Simulation summary

RuNi4 (Immm) / SevenNet-0 (machine-learned potential) / lowest optical phonon at the zone centre (negative if imaginary): 92.03 cm⁻¹
HfSnO4 (P-421m), neutral Sn_Hf defect, 24-atom cell, from the pure elements / PBEsol / formation energy: 5.14 eV
(11-20)-oriented Nb4V2Mo3 surface (P-3m1), 9.0 Å film / TM / work function: 4.61 eV
In3Al2NP4 (Cm), neutral V_In defect (next to 4 P), 30-atom cell / BLYP+D3 / net spin moment of the cell: 1 μB / largest spin moment on one atom: 0.378 μB
Si6CGe5 (C222), Ga_Si defect (next to 1 C), 1 in 12 / HSE06 / substitution energy: 0.30 eV
AlNbO4 (C2/c) / PBEsol / formation energy: -2.84 eV per atom
(001)-oriented Pt4In surface (Imma), 13.9 Å film / HISS (remark: doubtful: it includes the strain energy of another functional's geometry) / surface energy: 1.66 J/m²
Al3GaTeSeS2 (Pm) / PBEsol / density: 3.394 g/cm³ / mean distance to the nearest neighbour: 2.374 Å / lattice constant a: 5.798 Å / lattice constant b: 3.793 Å / lattice constant c: 9.376 Å / β of the conventional cell: 90.67 °
Ru2Ge (Pnma) / PET-OMat-S (machine-learned potential) / shear modulus (Hill average): 85.60 GPa / Young's modulus (Hill average): 228.1 GPa / highest zone-centre vibration of the computed cell: 274.9 cm⁻¹ / Poisson's ratio (Hill average): 0.332 / longitudinal speed of sound in a polycrystal: 5.604 km/s / transverse speed of sound in a polycrystal: 2.810 km/s
YCu3Ga2 (Cmmm), Zn_Cu defect (8-fold site), 1 in 18 / r2SCAN+SOC (remark: doubtful: it includes the strain energy of another functional's geometry) / substitution energy: -0.13 eV
SrMn2Sb2 (P-3m1) / PBEsol / largest spin moment on one atom: 3.765 μB
WCoNi2Si5 (P3m1) / PBEsol / density of states within about 0.2 eV of the Fermi level: 0.278 states/eV per atom / shear modulus (Hill average): 84.18 GPa / Young's modulus (Hill average): 219.2 GPa / elastic constant C11: 293.6 GPa / elastic constant C12: 131.2 GPa / elastic constant C13: 123.8 GPa